{"formula": "180° domain wall on (10-10) in R3c LiNbO3", "case": "the X wall", "xc": "r²SCAN+rVV10", "wall width 2ξ of a tanh profile [Å]": 2.1}